compound  space group  method  remark  energy of mixing ΔE_mix (reference states: Ti₂MnSe₆ and Ti₂MnS₆, both in space group C2/m) [meV/atom]
Ti2MnSeS5  Cm  DFT-HSE06  doubtful: it includes the strain energy of another functional's geometry  -8.926